Calculated properties

BiCuO₃ [No. 14], 600 K
functional: r2SCAN meta-GGA
κ_lat (a axis): 1.8 W m-1 K-1
LTC along the b-axis: 2.3 W m-1 K-1
κ_lat (c axis): 1.0 W m-1 K-1

NSbSr₃ [No. 194], n-type conduction
functional: r2SCAN + spin-orbit coupling
900 K Seebeck coefficient when doped to 1e+18 carriers per cubic centimeter: -656 μV K⁻¹
900 K Seebeck coefficient when doped to 1e+19 carriers per cubic centimeter: -462 μV K⁻¹
900 K Seebeck coefficient when doped to 1e+20 carriers per cubic centimeter: -269 μV K⁻¹
900 K Seebeck coefficient when doped to 1e+21 carriers per cubic centimeter: -112 μV K⁻¹